Calculated properties

With PBEsol, we obtain for PbSn3Ge4Si4 (P1) a calculated band-gap energy of 0.00 eV. With PBEsol, we obtain for Ti4InC2As (P-6m2) a density of states within about 0.2 eV of the Fermi energy of 0.545 states/eV per atom, a G_VRH of 82.94 GPa, a polycrystalline Young's modulus (Hill) of 211.1 GPa, a C11 of 244.0 GPa, a C12 of 126.8 GPa and a C13 of 94.65 GPa. With rev-vdW-DF2, we obtain for Ti3Pt3PbSi2 (Imm2) an E_f of -0.75 eV atom⁻¹. With revPBE0, we obtain for YKS2 (P-3m1) a calculated minimum direct energy gap of 4.918 eV and a median of the optical transition energies of 8.254 eV. With mBJ, we obtain for InN (indium nitride) (F-43m) (-4.5% biaxial strain in (110), no Poisson relaxation) a calculated band-gap energy of 0.79 eV. Measurements on unstrained InN (zincblende, F-43m) find a band gap of 0.61 eV (direct). Calculations on AgRbO2 (Pmmm) (using the KAgO2 cell parameters) with HSE06 yield a calculated band-gap energy of 2.47 eV. With r2SCAN+SOC, we obtain for W2IrRh (Pmm2) an E_f of -0.21 eV atom⁻¹. With r2SCAN, we obtain for WSc (P4/nmm) a density of states within about 0.2 eV of the Fermi energy of 0.764 states/eV per atom, a Fermi velocity averaged over the Fermi surface of 3.257 10⁵ m/s, an intraband plasma frequency ωp (isotropic average) of 3.549 eV, an in-plane Drude plasma frequency of 4.048 eV, a Drude plasma energy ħω_p along the c axis of 2.237 eV and a direction-averaged resistivity scaling figure of merit (ρ0λ) of 16.45 10⁻¹⁶ Ω m². Calculations on ZnBeSi2Sb3P (P1) with PBEsol yield an atomic volume of 23.3 Å^3/atom. With HSE06, we obtain for HgTe (P42/mnm) (+1.5% biaxial strain in the (001) plane, other dimensions held) a calculated band-gap energy of 0.00 eV. In the lab, unstrained HgTe (phase not stated) shows a band gap of 0.0 eV (zero-gap material). With GW (G0W0 from HSE06), we obtain for MgSiO3 (R32) a calculated minimum direct energy gap of 8.928 eV. Experiment gives MgSiO3 (enstatite, Pbca) a band gap of 8.8 eV (300 K, normal-incidence specular reflectance). Calculations on Ti2WNi (P4/mmm) with MS0 yield a density of states within about 0.2 eV of the Fermi energy of 0.882 states/eV per atom and a Fermi velocity averaged over the Fermi surface of 3.472 10⁵ m/s.